| Formula | Case | Method | Remark | E_B(Ru 3d5/2) (E_F = 0, calibrated to one experimental line) [eV] | Binding energy offset of the ruthenium 3d5/2 photoemission peak from the substrate's own peak [eV] |
|---|---|---|---|---|---|
| Ru(0001)-(2×2) with 0.25 ML of O in hcp sites | surface Ru atom (bonded to H and 9 Ru; 1.2 Å below the adsorbate-free surface's top heavy atom) beside intact adsorbed HexSH, θ = 0.99 nm⁻² | RPBE ΔSCF on r²SCAN+rVV10 geometries | its lab check passed, but had no case like this | 279.57 | -0.43 |